With DFT (LDA), we obtain for the (11-20) face of Ga<sub>3</sub>P<sub>2</sub>As in P3m1 (film 3.9 angstroms in thickness) a theoretical minimum direct band gap of 2.017 eV. In experiments on AlN (wurtzite, P63mc), the electron affinity is 1.9 eV (298 K). With DFT-PBE, we obtain for the (10-10) face of AlN (film 16.2 angstroms in thickness) an electron affinity of 2.89 eV. With DFT-PBEsol, we obtain for the (11-20) face of YScInN<sub>3</sub> in P3m1 (film 10.0 angstroms in thickness) a mean distance to the closest neighbouring atom of 2.170 Å, an extent of the slab's atomic coordinates along the surface normal of 8.475 Å and a minimum interatomic distance of 2.043 Å. With WC, we obtain for the (1 0 0) face of Al<sub>2</sub>PAs in Pmn2<sub>1</sub> (film 5.9 angstroms in thickness) an electron affinity of 5.14 eV. Calculations on the (1 0 0) face of NaGeNO in Pca2<sub>1</sub> (film 11.2 angstroms in thickness) with DFT-PBEsol yield a theoretical band gap of 2.31 eV. With PET-OMat-S+D3(BJ) (machine-learned potential), we obtain for a neutral V<sub>Cd</sub> center in chalcopyrite CdGeAs<sub>2</sub> (32-atom cell, μ<sub>i</sub> = μ<sub>i</sub>(pure element)) an E<sub>form</sub> of 1.33 eV. With DFT (LDA), we obtain for a sheet of HfSTe in P3m1 (3 layers) a workfunction of 4.94 eV. Measurements on Al2O3 (C2/m) find a band gap of 7.4 eV (θ). With DFT-PBE, we obtain for theta-Al<sub>2</sub>O<sub>3</sub> a theoretical band gap of 4.46 eV. With PBE+D3(BJ), we obtain for Li2TeO3 in C2/c a theoretical band gap of 3.24 eV. With DFT-PBEsol, we obtain for RbCd<sub>4</sub>As<sub>3</sub> in R-3m an average DOS within approximately ±0.4 eV of the Fermi level of 0.081 states/eV per atom. With GW (G0W0 from PBEsol), we obtain for Y2ScAlN4 in P2/m a theoretical band gap of 0.97 eV. Calculations on a Zn<sub>Ni</sub> center in TaNiAl<sub>2</sub> in I-4m2 (1/9 substitution) with DFT-PBE yield an average DOS within approximately ±0.4 eV of the Fermi level of 0.745 states/eV per atom. With DFT-PBE, we obtain for a sheet of Ge6Te5S an alloy formation energy referenced to the corresponding GeTe and GeS sheets of 10.82 meV atom⁻¹. With DFT-r2SCAN, we obtain for cubic ScF<sub>3</sub> a theoretical band gap of 7.24 eV. Calculations on the (11-20) face of In<sub>2</sub>NAs in P3m1 (film 3.9 angstroms in thickness) with AM05 yield an electron affinity of 3.39 eV. Experiment gives InSb (zincblende, F-43m) a bulk modulus of 47 GPa. With DFT-r2SCAN, we obtain for InSb in P4/mmm an incompressibility of 51 GPa.